Compound, Space group, Theory, Remark, ΔE_mix vs. P21/m AsSBr and P21/m AsSeBr [meV atom⁻¹]
As2 Br2 S1 Se1, "Pm, No. 6", DFT-PBEsol, doubtful: it includes the strain energy of another functional's geometry, 1.761